When SnPbGe2Si8 (space group P1) is calculated with GGA-PBEsol, the volume is 22.8 Å³/atom. When AgYSSe (space group Cmm2) is calculated with MGGAC, the effective mass of electrons is 0.46 m0. We ran LDA on Pt₂CdBaO₆ (space group Amm2) (remark: doubtful) and found that its hole conductivity effective mass (directional harmonic mean) is 2.067 m0. When Sn₂Ni₃Au₂ (space group R-3m) is calculated with r2SCAN+rVV10, the volume is 15.5 Å³/atom. When Cd₅Se₃Te₂ (space group Imm2) is calculated with HSE, the volume is 31.4 Å³/atom. We ran r²SCAN on SnPdF₆ (space group R-3) and found that its enthalpy of formation is -2.08 eV/atom. We ran r²SCAN on YKSeS (space group C2/m) and found that its static k value is 11.4. When Hf3AuCu2 (space group P4/mmm) is calculated with GGA-PBEsol, the electronic density of states near the Fermi level (within about 0.2 eV) is 1.136 states/eV per atom, the Voigt–Reuss–Hill shear modulus is 25.32 GPa, the Young's modulus E in the Hill approximation is 71.87 GPa, the elastic stiffness coefficient c11 is 164.2 GPa, the elastic stiffness coefficient c12 is 131.6 GPa and the elastic stiffness coefficient c13 is 145.1 GPa. We ran SG4 on Ga₃AlSc₄ (space group Cm) (under 10 GPa pressure) and found that its volume is 17.3 Å³/atom. We ran r2SCAN+rVV10 on Sr2Cu2CdO2Se2 (space group I4/mmm) and found that its effective mass of electrons is 0.18 m0. We ran GGA-PBEsol on Au₅Ta (space group C2/m) and found that its enthalpy of formation is -0.01 eV/atom. We ran r2SCAN+rVV10 on Zr₂S₃Te (space group P3m1) (+0.5% (0001) biaxial strain) and found that its strain component in the direction normal to (0001) is -0.282 %.